With r²SCAN, we obtain for CsDyMo2O8 (space group P2/c) a ΔHf of -2.66 eV atom⁻¹.

With r²SCAN, we obtain for Sc5ZrC4 (space group C2/m) a ρ of 3.85 g/cm3, an E_hull (compound itself excluded from the hull) of 20 meV per atom, an atomization energy per atom of 6.29 eV atom⁻¹ and a DOS at the Fermi level of 0.21 per eV per atom.

Calculations on HgInAsSe (space group R3m) with r²SCAN yield a bulk elastic modulus of 53 GPa.

With r2SCAN+rVV10, we obtain for the (10-11) surface of KYTe2 (space group R-3m) a γ_surf of 0.55 J/m2.

Calculations on MgTi2O4 (space group I41/a) with r2SCAN+U yield a largest local moment of 0.66 μB, a magnetisation μ0M of 0.00 T and an energy advantage of parallel spin alignment over the best alternative arrangement of -10 meV per magnetic atom.

Calculations on the (111) Sr2Ru3O8 surface (space group C2/m) with r²SCAN yield an adsorption energy of NH3 at a cation site of -0.85 eV.

Calculations on the (130) Nb4AlC2 surface (space group Cmcm) with the study of adsorption in HSE06 (starting from r2SCAN's structures) yield a HSE06 ΔE_ads(H) of -1.41 eV, a HSE06 ΔE_ads(Cl) of -2.70 eV and a HSE06 adsorption energy of H relative to that of Cl of 1.29 eV.

Calculations on Nd3GaO6 (space group Cmc21) with HSE06 (remark: without spin-orbit coupling) yield a HSE06 minimum same-k energy spacing from the lowest conduction band to the next near the conduction band minimum (up to 5 eV) of 0.80 eV.

Calculations on wurtzite InSb with r2SCAN+rVV10 yield an ECS flatness of 1 and a surface energy weighted by Wulff facet area fractions of 0.53 J/m2.

With r²SCAN, we obtain for YSc2O4 (space group Pm) a largest local moment of 0.21 μB, a magnetisation μ0M of 0.02 T and a Fermi-level spin polarization magnitude of 13 %.

Calculations on Sb3AsTe6 (space group P2_1/m) with HSE06+D3 yield a ΔHf of -0.03 eV atom⁻¹.

Calculations on PbGeO4 (space group I4_1/a) with r2SCAN+rVV10 yield an elastic shear modulus of 52 GPa and an E-modulus of 140 GPa.

With r²SCAN, we obtain for Y4ThN4 (space group R-3m) a ρ of 6.83 g/cm3, an E_hull (compound itself excluded from the hull) of 85 meV per atom, an atomization energy per atom of 6.28 eV atom⁻¹ and a DOS at the Fermi level of 0.31 per eV per atom.

With r²SCAN, we obtain for Cs4RuO4 (space group C2/m) a ΔHf of -1.36 eV atom⁻¹.

With r²SCAN, we obtain for ScTi63 (space group Fmm2) a magnetization M of 0.00 μ_B/atom.

With r²SCAN, we obtain for CeCr2B6 (space group Immm) an elastic shear modulus of 216 GPa and an E-modulus of 503 GPa.

Calculations on the dilute limit of Cr doping in V3GaC (space group Cmcm) with r²SCAN yield a V-site substitutional solution enthalpy of Cr of 0.67 eV, a solution energy of Cr on the V site at saturation of 0.67 eV and a volume change per Cr atom substituting for V of 0.7 Å³.

Calculations on Cu8Hg3TaSi4Te8Se8 (space group C2) with r2SCAN+rVV10 yield a ρ of 6.42 g/cm3, an E_hull (compound itself excluded from the hull) of 146 meV per atom, an atomization energy per atom of 3.43 eV atom⁻¹ and a DOS at the Fermi level of 0.08 per eV per atom.

Calculations on beta-Ca2SiO4 (space group P2_1/c) with r2SCAN+U ΔSCF yield a Stokes shift of the Eu²⁺ emission of 0.92 eV.

Calculations on AgMgGaTe3 (space group C2221) with HSE06 yield a magnetization M of 0.00 μ_B/atom.

Calculations on a dilute As solute in TiTaC2 (space group P4/mmm) with r²SCAN yield a C-site substitutional solution enthalpy of As of 1.95 eV, a solution energy of As on the C site at saturation of 2.76 eV and a volume change per As atom substituting for C of 12.5 Å³.

Calculations on the (114) La3Pt4Zn4 surface (space group Immm) with r²SCAN yield an E_vac − EF of 3.34 eV.

Calculations on the (0001) PtSe surface (space group R-3m) with BEEF-vdW, on RPBE's structures yield a ΔE_ads of O* (DFT, BEEF-vdW) of 1.92 eV, an E_ads of OOH (BEEF-vdW) of 4.22 eV and a ΔE_O* − ΔE_OOH* (BEEF-vdW) of -2.30 eV.

With r²SCAN, we obtain for the (10-11) Er5Ge3C surface (space group P6_3/mcm) a γ_surf of 1.23 J/m2.

Calculations on a (100) slab of sylvite (KCl) with r²SCAN yield a VBM depth below vacuum of 6.54 eV. When KCl (Fm-3m) is measured, the ionisation energy is 8.72 eV (photoelectric threshold).

With PET-MAD, on structures that it relaxed and DFT didn't, we obtain for the (101) surface of YNiGa (space group Pnma) (remark: on (101), with the saddle 1.04 eV below the gas) a CO dissociation barrier starting from the gas-phase molecule, with energies and relaxed structures from a machine-learned interatomic potential of 0.00 eV.

With r2SCAN+rVV10, we obtain for BaInSb (space group Pnma) a ρ of 5.73 g/cm3, an E_hull (compound itself excluded from the hull) of 0 meV per atom, an atomization energy per atom of 3.47 eV atom⁻¹ and a DOS at the Fermi level of 0.08 per eV per atom.

Calculations on the (11-23) Ag2ZrTeO6 surface (space group R-3) with the study of adsorption in HSE06 (starting from r2SCAN's structures) yield an energy of adsorption of H2O from the Heyd–Scuseria–Ernzerhof (HSE06) functional of -0.77 eV, an energy of adsorption of NH3 from the Heyd–Scuseria–Ernzerhof (HSE06) functional of -0.93 eV and a H2O adsorption energy minus NH3 adsorption energy with the HSE06 hybrid functional of 0.16 eV.

Calculations on Cd3Zn12CoSe16 (space group I-43m) with r²SCAN yield a theoretical electronic band gap of 1.59 eV.

Calculations on the (201) CeB4 surface (space group P4/mbm) with PBEsol yield a γ_surf of 2.39 J/m2.

Calculations on HfCuGa (space group P63mc) with r²SCAN yield an atomic volume of 16.1 Å^3/atom.

Calculations on Y3Ni4P4 (space group Immm) with r²SCAN yield a ρ of 6.12 g/cm3, an E_hull (compound itself excluded from the hull) of 12 meV per atom, an atomization energy per atom of 5.28 eV atom⁻¹ and a DOS at the Fermi level of 0.40 per eV per atom.